Calculated properties

Task: estimate the a mean-field microkinetic model on RPBE//rev-vdW-DF2 (worse than guessing on published processes) result for thermal ALD of NiSi2 on Si-terminated NiSi2(111) from NiCp(NO), then SiH4 (doses: 10 Pa for 2 s then 100 Pa for 10 s, with 5 s purges) (remark: this model missed its lab check; growth from the precursor alone may be false; the model has no sink for the precursor's carbon, so any that stays limits growth; saturation is unsure, as dense layers rebuild the surface; no growth of NiSi2, with solid Si3N4 favoured; that may be false, as this functional puts deposition too far uphill).
Answer: net per-cycle Ni growth at 200 °C 0.00 atoms/nm², net per-cycle Si growth at 200 °C 0.00 atoms/nm², net per-cycle Ni growth at 300 °C 0.00 atoms/nm² and net per-cycle Si growth at 300 °C 0.00 atoms/nm²

Task: estimate the a mean-field microkinetic model on rev-vdW-DF2 (worse than guessing on published processes) result for the NiSi film grown by thermal ALD from successive Ni(PF$_{3}$)$_{4}$, SiCl$_{4}$ and H$_{2}$ exposures, in that order, on Ni/Si-terminated NiSi(111) (doses: 10 Pa for 2 s then 100 Pa for 10 s then 100 Pa for 10 s, with 5 s purges) (remark: this model missed its lab check; no growth of NiSi; that may be false, as this functional puts deposition too far uphill; not yet steady).
Answer: net per-cycle Ni growth at 200 °C 0.00 atoms/nm², net per-cycle Si growth at 200 °C 0.0076 atoms/nm², net per-cycle Ni growth at 300 °C 0.00 atoms/nm², net per-cycle Si growth at 300 °C 0.00 atoms/nm², net per-cycle Ni growth at 400 °C 0.00 atoms/nm² and net per-cycle Si growth at 400 °C 0.0056 atoms/nm²

Q: What does a mean-field microkinetic model on rev-vdW-DF2 (worse than guessing on published processes) give for thermal ALD of Ni$_{2}$Si on Ni-terminated δ-Ni$_{2}$Si(100) (b < a < c setting) using Ni(CO)$_{4}$ followed by SiH$_{2}$Cl$_{2}$ (doses: 10 Pa for 2 s then 100 Pa for 10 s, with 5 s purges) (remark: this model missed its lab check; growth from the precursor alone may be false; the model has no sink for the precursor's carbon, so any that stays limits growth; some by-products' volatility is assumed; by-products leave only because the model's crowding weakens their binding; unlimited, CVD-like growth from an endless supply of gas, off the film's composition, with solid C favoured)?
A: The net per-cycle Ni growth at 400 °C is 160000 atoms/nm² and the net per-cycle Si growth at 400 °C is 170000 atoms/nm².